Compound & System & Functional & Remark & Removal energy (at the easiest site found, with any ligands taken from the surface) [eV] \\
\hline
F adsorbed on clean Si(100)-p(2×2) with tilted dimers, 6.8 atoms/nm² & removal of one surface atom as SiF2(g), in-plane supercell area: 1.18 nm2 & HSE06//r²SCAN+rVV10 & not checked against measurements; an upper bound & 4.66 \\